Calculated properties

| formula | symmetry | theory | calculated VBM–CBM gap [eV] |
|---|---|---|---|
| sodium plutonium bromide (NaPu4Br10) | I4/m | DFT-HSE06 | 0.00 |